Ca<sub>3</sub>AsSb in Pmm2, no. 25; PBE (remark: doubtful); CBM effective mass 0.78 m₀
In2ClI in Amm2, +1.5% uniaxial strain along [010], other dimensions held; LDA; CBM effective mass 0.26 m₀
In<sub>2</sub>Al<sub>3</sub>PAs<sub>4</sub> in Cm, no. 8; PBE+D3(BJ); CBM effective mass 0.08 m₀
sodium germanate (Na<sub>2</sub>GeO<sub>3</sub>) in Cmc2<sub>1</sub>, no. 36, at a pressure of 10 GPa; mBJ; CBM effective mass 0.64 m₀
Cu<sub>3</sub>TeS<sub>3</sub>Cl in R3m, no. 160; PBEsol; CBM effective mass 0.58 m₀
Ge3Si3N8 in Pm; PBE+D3(BJ); CBM effective mass 0.36 m₀
calcium fluoride (CaF<sub>2</sub>) in Fm-3m, no. 225, +2.25% [001]/[110] shear strain; PBEsol; CBM effective mass 0.55 m₀
Pb<sub>2</sub>ZrSiO<sub>6</sub> in Amm2, no. 38; r2SCAN; CBM effective mass 0.32 m₀
Ba3ZrTi2O9 in Amm2, +2% biaxial strain in the (001) plane; r2SCAN; CBM effective mass 1.09 m₀
indium(III) telluride (In<sub>2</sub>Te<sub>3</sub>), freestanding sheet; PBE; CBM effective mass 0.17 m₀
chalcopyrite magnesium silicon nitride in I-42d, no. 122, -0.5% [001] uniaxial strain; revPBE (remark: doubtful: the differences between the cells may be largely numerical noise or rounding); CBM effective mass 0.43 m₀
SnSiS<sub>2</sub>Se<sub>2</sub>, freestanding sheet, under an in-plane biaxial strain of +3%; PBEsol (remark: doubtful: the gap is so narrow that the bands may be inverted); CBM effective mass 0.22 m₀
HfSnO<sub>4</sub> in Pnc2, no. 30; PBEsol; CBM effective mass 0.42 m₀
HfZrTi2O8 in Pm, +1.5% shear strain between [100] and [010]; PBE (remark: doubtful: the differences between the cells may be largely numerical noise or rounding); CBM effective mass 1.69 m₀
HfGeSi<sub>2</sub>O<sub>8</sub> in P3m1, no. 156, at a pressure of 4.5 GPa; GLLB-SC; CBM effective mass 0.72 m₀
Zn<sub>2</sub>Ge<sub>2</sub>AsP<sub>3</sub> in C2, no. 5, at a pressure of 6 GPa; PBE (remark: doubtful); CBM effective mass 0.35 m₀
delafossite CuRhO2 in R-3m, +2.25% shear strain between [0001] and [1-100]; PBEsol (remark: doubtful); CBM effective mass 0.52 m₀
Li4AgF5 in R-3m, +1% biaxial strain in the (0001) plane; PBE; CBM effective mass 1.62 m₀
HfSn<sub>3</sub>O<sub>8</sub> in P-42m, no. 111; SCAN; CBM effective mass 0.25 m₀
Sr<sub>2</sub>HfZrO<sub>6</sub> in I4/m, no. 87; LDA; CBM effective mass 0.67 m₀
Li<sub>2</sub>TaNbO<sub>6</sub> in R-3, no. 148; r2SCAN; CBM effective mass 0.63 m₀
LaLuAl<sub>2</sub>O<sub>6</sub> in I-42m, no. 121, +1% [110] uniaxial strain; PBEsol; CBM effective mass 0.73 m₀
ordered WS<sub>1.5</sub>Se<sub>0.5</sub>, freestanding sheet; PBEsol (remark: doubtful); CBM effective mass 0.39 m₀
LiAuClI in Pmm2, no. 25; PBE+D3(BJ); CBM effective mass 0.28 m₀